Formula & Space group & Case & Theory & Remark & Result \\
\hline
m-HfO2(001) on a-SiO2 & - & Si atom (bonded to 4 O at 1.57 to 1.75 Å; 2.6 Å from the defect's centre; 1.1 Å into the amorphous SiO2 from the interface) at an O vacancy (charge +2; 1.9 Å into the amorphous SiO2 from the interface) in a stack & hybrid DFT (HSE06) & one small model of the interface; includes a wider rearrangement of the stack & intrinsic-atomic-orbital (IAO) charge of Si (ground state) 1.80 e \\
amorphous 1:3:6 indium-gallium-zinc oxide & - & O atom (bonded to 2 Ga and 1 Zn; 3.24 Å from the defect) at interstitial H (charge -1; as a hydroxyl; nearest metals Zn at 2.4 Å, In at 2.6 Å, Ga at 2.6 Å, Ga at 2.6 Å and Zn at 2.7 Å) & LAK on r2SCAN geometries & such values missed their lab check; a learned potential made the glass; metals trap two of the electrons, and in HSE06 such forms are almost never as stable as charge +1 & quadrupole coupling C_Q of ¹⁷O 5.20 MHz \\
single Ir atom adsorbed on Mo(100) & - & - & transition-state theory on r2SCAN+rVV10 with PBEsol's prefactor & this method missed its lab check on barriers; the slab's magnetism may be an artefact; the prefactor is assumed, and may be tenfold off & rate per path of exchange with a surface atom (25 °C) 5.3e-07 s⁻¹; rate per path of exchange with a surface atom (100 °C) 0.0029 s⁻¹; rate per path of exchange with a surface atom (250 °C) 51 s⁻¹; rate per path of exchange with a surface atom (400 °C) 12000 s⁻¹ \\
the reaction CH3NH2* → CH3NH* + H* on Si/Ti-terminated Ti5Si3(0001) & - & - & optB88-vdW//rev-vdW-DF2 & not checked against measurements; the program warned about an electronic state & reaction energy (each species adsorbed separately) -1.71 eV \\
amorphous 1:4:1 indium-gallium-zinc oxide & - & Zn atom (bonded to 3 O and 1 H; to 4 O without the defect; 1.84 Å from the defect) at an O vacancy holding one H (charge +1; as H on metal; the missing O was bonded to 1 In, 1 Ga and 1 Zn; nearest metals Ga at 2.1 Å, Zn at 2.1 Å, In at 2.7 Å, Ga at 2.7 Å and Zn at 3.1 Å) & HSE06 on r2SCAN geometries & such values missed their lab check; a learned potential made the glass & quadrupole coupling C_Q of ⁶⁷Zn 27.5 MHz \\
bixbyite In2O3 & #206 & zinc–tin defect pair (Zn(In)–Sn(In)), 0 charge state, on two indium sites, one coordinated by 6 O at 2.13 to 2.23 Å and the other by 6 O at 2.18 Å & DFT (r2SCAN) & such values missed their lab check & initial-state O 1s binding-energy shift from the perfect crystal (mean over 2 atoms 1.4 Å from the defect's centre) -0.07 eV; initial-state O 1s binding-energy shift from the perfect crystal (one atom 2.6 Å from the defect's centre) 0.27 eV; initial-state O 1s binding-energy shift from the perfect crystal (one atom 2.7 Å from the defect's centre) -0.21 eV; initial-state O 1s binding-energy shift from the perfect crystal (one atom 2.8 Å from the defect's centre, the lower in value of 2 sorts there) -0.25 eV; initial-state O 1s binding-energy shift from the perfect crystal (one atom 2.8 Å from the defect's centre, the higher in value of 2 sorts there) 0.27 eV; initial-state O 1s binding-energy shift from the perfect crystal (one atom 3.1 Å from the defect's centre) -0.25 eV \\
Ge-I & - & substitutional copper dopant (Cu(Ge)), at the measured lattice, charge 0, spin 1/2, about Cs symmetry, nucleus: Ge with 4 Ge at 2.45 to 2.46 Å, 6.17 Å from the atom with the most spin, mean of 2 alike & hybrid DFT (HSE06) & probably depends on the cell's size; sensitive to the k-mesh & net spin on the atom (in its Voronoi cell) 0.031 electrons; net s spin on the atom (in its PAW sphere) 0.001 electrons; net p spin on the atom (in its PAW sphere) 0.018 electrons; net d spin on the atom (in its PAW sphere) 0.001 electrons \\
amorphous SiO2 with 4.1 OH groups/nm² & - & surface O atom (bonded to Si, and to Sb of the adsorbate; 0.3 Å below the adsorbate-free surface's top heavy atom; one of 2 alike) beside the adsorbed product of the step O-H* + O-Sb(OEt)2* → (O)2Sb(OEt)* + EtOH (earlier: Sb(OEt)3 binds at O-H and loses OEt as EtOH), θ = 0.69 nm⁻² & r2SCAN on r2SCAN+rVV10 geometries & one small patch, and a learned potential made the glass; the surface is metastable, as it has a lower form; the product may have lower forms; less sure, as electrons probably drifted into a level that the hole pulls down & Bader charge of O (with the core hole, counting its charge) -0.84 e \\
the aqueous cleavage of the Si-Si bond of Si(OH)3-SiH(SiH3)2 (a cluster model of silicon) by F⁻ & - & 3 further explicit waters, etchant at 1 mol/L, associative path & PBE0-D3(BJ)/SMD//B3LYP-D4 & this method missed its lab check & Gibbs energy barrier at 25 °C (largest rise from the reactants or any minimum reached first) 44.3 kJ/mol; log10 of the Eyring rate per bond in s⁻¹ (25 °C, 1 mol/L of etchant) 5.0 \\
gaseous SiCl(NMe2) & - & name: chloro(dimethylamido)silicon & binary-encounter-Bethe (BEB) theory on G0W0 levels//ωB97X-D3(BJ) & not checked against measurements & total electron-impact ionization cross section at 10 eV 0.185 Å²; total electron-impact ionization cross section at 12 eV 0.909 Å²; total electron-impact ionization cross section at 15 eV 2.69 Å²; total electron-impact ionization cross section at 20 eV 6.22 Å²; total electron-impact ionization cross section at 30 eV 11.1 Å²; total electron-impact ionization cross section at 50 eV 14.7 Å² \\
one F atom on free-standing graphene with a single C vacancy whose 3 rim atoms are replaced by N & - & - & transition-state theory on rev-vdW-DF2 on r2SCAN+rVV10 geometries & not checked against measurements; the atom probably desorbs more easily than it passes; rough, by a factor of ten or more; no tunnelling & log10 of the rate of crossing the barrier through the sheet in s⁻¹ (from where it lands, 25 °C) -52.9; log10 of the rate of crossing the barrier through the sheet in s⁻¹ (from where it lands, 400 °C) -16.4 \\
Si0.5Ge0.5(100)-(2×1) with one F per dimer atom & - & etch step (*Ge)2(*GeF)SiF → the surface without it + SiF2(g) (SiF2 leaving, with its neighbour's F), Si site with initial d(Si–F) = 1.59 Å and d(Si–Ge) = 2.38, 2.39, 2.46 Å, 1.22 nm² supercell & HSE06-D3(BJ)//r2SCAN+rVV10 & r2SCAN+rVV10 missed its lab check on desorption; for the first to leave a perfect terrace; one random arrangement of the alloy & reaction energy (to the separated products) 3.02 eV \\
V_O defect in the interface region of a-La2O3 on a-SiO2 & - & at a depth of 4.1 Å in amorphous La2O3 from interface 1, 4-fold coordinated by La & hybrid DFT (HSE06) & one site in one model & net spin moment (charge state 0) 0.00 μB; shortest distance across the vacancy, La-La (charge state 0) 3.94 Å; largest Hirshfeld spin of one atom, on La (charge state 0) 0.14 μB \\
hydroxylated hexagonal La2O3(0001), with 10.0 OH per nm² & - & reaction O-H* + AlMe3 → O-AlMe2* + CH4 (first ligand exchange), 1.20 nm² cell & r2SCAN+rVV10 & not checked against measurements; other bonds change too & reaction energy (from the separated reactants to the separated products) -3.29 eV; reaction energy (from the separated reactants to the adsorbed products, before desorption) -3.52 eV; desorption energy of the gaseous product 0.23 eV \\
SiC & P63mc & recoiling C atom, 4H polytype, on one of the polytype's inequivalent sites, bonded to 4 Si, 192-atom cell at 0 K, kicked about 3° off the line of one of its bonds, away from that neighbour, 68° from pointing at a bonded neighbour, 112° from the c axis, on a line that passes 1.6 Å from the Si atom 3.2 Å ahead, one trajectory after a recoil of 22.6 eV & HSE06 on r2SCAN geometries & not checked against measurements & potential energy over the perfect crystal's (at the trajectory's highest frame) 19.30 eV \\
m-HfO2 & - & hydrogen–tantalum defect pair (H(i)–Ta(Hf)), net magnetization 0 μB (q = +2), 1 μB (q = +1), metastable geometry for q = +1 & hybrid DFT (HSE06) & one charge is never the lowest (negative U); the pair isn't bound at some charges; the host also self-traps holes; such energies were too low in their lab check & vertical emission energy if radiative (hole capture at charge +1) 3.48 eV; vertical photoionization energy (hole release from charge +2) 5.24 eV \\
clean (2×2) adatom-reconstructed Si(111) surface, with rest atoms, after uptake of 1.3 F atoms/nm² & - & in-plane supercell area: 1.53 nm2 & r2SCAN+rVV10 & from a provisional projection & mean F-Si ICOHP (added F bonded to 1 Si) -7.91 eV; mean F-Si bond order ICOBI (added F bonded to 1 Si) 0.64 \\
the reaction AlH3(N(CH3)3)* → AlH2(N(CH3)3)* + H* on Al-terminated Al3Ti(110) precovered with 7.1 Br per nm² & - & 1.4 nm² cell & RPBE//rev-vdW-DF2 & the surface itself rearranges; an adsorbed state may be short-lived; the layer has a lower arrangement that the search missed; the layer rearranges into a higher form than its reference, and a lower one may exist; the search may have missed a lower arrangement of the layer; may include a further rebuilding of the surface & activation barrier from the adsorbed reactant 0.68 eV \\
β-Si3N4 & - & magnesium–boron defect pair (Mg(Si)–B(Si)), charge -2, spin 1/2, about Cs symmetry, nucleus: Si with 4 N at 1.72 to 1.74 Å, 1.74 Å from the atom with the most spin & r2SCAN on HSE06 geometries & the isotropic part lacks core polarization & isotropic ²⁹Si hyperfine coupling a 31.7 MHz; axial ²⁹Si hyperfine coupling b (A∥ = a + 2b) -0.93 MHz \\
zinc-blende GaP & F-43m & Au on Ga's site, charge -1, spin 1/2, about Cs symmetry, nucleus: P with 4 Ga at 2.35 to 2.37 Å, 3.84 Å from the atom with the most spin & hybrid DFT (HSE06) & the isotropic part lacks core polarization & isotropic ³¹P hyperfine coupling a 21.9 MHz; axial ³¹P hyperfine coupling b (A∥ = a + 2b) 7.35 MHz \\
a-InGaO (In:Ga = 1:1) & - & O atom (bonded to 1 In and 2 Ga; to 2 In and 1 Ga without the defect; 3.24 Å from the defect) at interstitial H (charge +1; as a hydroxyl; nearest metals Ga at 2.5 Å, In at 2.6 Å, Ga at 2.6 Å, Ga at 2.7 Å and In at 2.8 Å) & DFT (r2SCAN) & such values missed their lab check; a learned potential made the glass; includes a lasting rearrangement of the glass & quadrupole coupling C_Q of ¹⁷O 5.16 MHz; field-gradient asymmetry η 0.21 \\
La on the Si sublattice in amorphous HfO2/amorphous SiO2 between TiN(001) electrodes with 1.7 excess O per square nanometre & - & 9.6 Å from the electrode's outer plane at interface 2 (with the amorphous SiO2) and 1.2 Å from the boundary between the oxides, in the amorphous SiO2, at a site bonded to 4 O, 8.6×10¹³ per cm² & LAK & one site in one model; the defect moves or rebonds away from this site; includes a wider rearrangement of the stack; a lone defect's would differ; not checked against measurements & formation energy at the electrode's Fermi level (against double hcp La and Si) -2.46 eV \\
amorphous-phase MgSiO3 & - & one H2O molecule, at one cell's bottleneck, in a ring of 2 Mg, 5 Si and 7 O atoms, centred 1.75 Å from the nearest atom of the undisturbed glass, closest contact H to O 1.85 Å, at the transition state & r2SCAN+rVV10 & a learned potential made the glass; for the intact gas, which may also react with the glass; one of the path's saddles is unconfirmed, so the barrier may be too low; a lower path may be missing & Bader charge of the molecule -0.05 e; longest bond length in the molecule 0.981 Å; largest displacement of an atom of the glass 0.67 Å; strain energy of the glass 1.59 eV \\
bare Ir(111) & - & band of the skeletal bend at N bonded to two C and two Ir (mixed with the skeletal bend at Ir bonded to 9 Ir and N; antisymmetric Ir-N stretch of N bonded to two C and two Ir; the 2nd highest in wavenumber of 3 such; one mode per cell) at the reacting site after the step Hf(NMe2)4 → Hf(NMe2)3* + NMe2*, 1.0 nm² cell & DFT (PBEsol) & such values missed their lab check in r2SCAN+rVV10; the product may have lower forms & harmonic wavenumber 417 cm-1 \\
the reaction Ni(CH2CHCH2)2* → Ni(CH2CHCH2)(CH2CHCH)* + H* on Ni-terminated δ-Ni2Si(100) (axes b < a < c) precovered with 2.9 CH2CHCH2 per nm² & - & 1.05 nm² cell & harmonic transition-state theory on rev-vdW-DF2 & this method missed its lab check on clean surfaces' barriers; the layer rearranges into a higher form than its reference, and a lower one may exist; may be too fast, as any rise to the separated fragments isn't counted & log10 of the forward rate constant in s⁻¹ (200 °C) 4.6; log10 of the forward rate constant in s⁻¹ (300 °C) 5.9; log10 of the forward rate constant in s⁻¹ (400 °C) 6.8; log10 of the reaction probability per collision from the gas (300 °C, if the layer doesn't block it) -5.0 \\
zinc-blende GaAs & F-43m & Cr on Ga's site, charge -1, spin 2, about Cs symmetry, nucleus: As with 3 Ga at 2.41 to 2.44 Å and 1 Cr at 2.49 Å, 2.49 Å from the atom with the most spin, mean of 2 alike & hybrid DFT (HSE06) & the isotropic part lacks core polarization; in a test radical the isotropic part was over 25% off the all-electron value & principal ⁷⁵As hyperfine value (smallest in size) -21.8 MHz; principal ⁷⁵As hyperfine value (middle in size) -22.6 MHz; principal ⁷⁵As hyperfine value (largest in size) -34.2 MHz \\
AlH(CH3)2* → AlH(CH3)* + CH3* on the (110) face of RhAl, Al/Rh-terminated, with 7.9 CH3 nm⁻² preadsorbed & - & periodic surface cell of 1.01 square nanometres & rev-vdW-DF2 & this method missed its lab check on clean surfaces' barriers; the surface itself rearranges; the layer rearranges into a higher form than its reference, and a lower one may exist; it binds differently on the clean surface; the clean surface's value is doubtful & energy of the transition state less that on the clean surface, both relative to the gas 2.98 eV \\
orthorhombic (Pca2_1) Hf0.5Zr0.5O2(001) ferroelectric capacitor with Ti-terminated TiN(111) electrodes at zero bias & - & 8 cation planes thick, ordered alloy, rock-salt TiN strained to fit the film, abrupt single-domain model, polarization counted from cubic fluorite, with W in place of all the outermost cations and 1 O added for each outermost cation at its top interface, polarized toward the top interface & TASK on r2SCAN+rVV10 geometries & the same calculation in HSE06 missed its lab check; sensitive to spin & electron barrier (interface that the polarization points away from) 1.35 eV; electron barrier (interface that the polarization points toward) 2.61 eV; hole barrier (interface that the polarization points away from) 4.06 eV; hole barrier (interface that the polarization points toward) 2.79 eV \\
a-InZnO (In:Zn = 5:1) & - & In atom (bonded to 6 O; 2.88 Å from the defect) at interstitial H (charge +1; as a hydroxyl; nearest metals In at 2.6 Å, In at 2.8 Å, In at 2.9 Å, In at 2.9 Å and In at 3.1 Å) & DFT (r2SCAN) & such values missed their lab check, which had only other elements; a learned potential made the glass & quadrupole coupling C_Q of ¹¹⁵In 136 MHz; field-gradient asymmetry η 0.80 \\
[Rh(H2O)6]3+ + C5H7O2- = [Rh(C5H7O2)(H2O)4]2+ + 2 H2O (aqueous) & - & ligand, in any protonation state: acetylacetonate & ωB97M-V/C-PCM//B3LYP-D4 with no outer waters & the same calculation in ωB97M-V/SMD missed its lab check & log10 of the binding constant at 25 °C 40.7 \\
Ti & #194 & N interstitial at a prismatic ⟨a⟩ edge dislocation, 1/3⟨11-20⟩(1-100) slip system, line direction ξ = [0001], 1 defect per 9.2 Å of line length & DFT (PBEsol) & - & distance from N to its nearest atom (at the core) 2.04 Å; Löwdin charge of N (at the core) -0.78 e; distance of its best site from the core's centre 6.8 Å; excess Voronoi volume of its best site in the clean core 4.0 % \\
m-Hf0.5Zr0.5O2 (101) slab in vacuum (P21/c, 8 cation layers) & - & alternating planes of hafnium and zirconium, uptake of 2 H2O per 41 Å² cell on each face & r2SCAN+rVV10 & not checked against measurements & change from the bulk in the spacing between cation layers 1 and 2 (counted from the surface, mean of both faces) -5.6 %; change from the bulk in the spacing between cation layers 2 and 3 (counted from the surface, mean of both faces) 3.7 %; change from the bulk in the spacing between cation layers 3 and 4 (counted from the surface, mean of both faces) -0.8 %; change from the bulk in the spacing between cation layers 4 and 5 (counted from the surface, mean of both faces) 2.4 % \\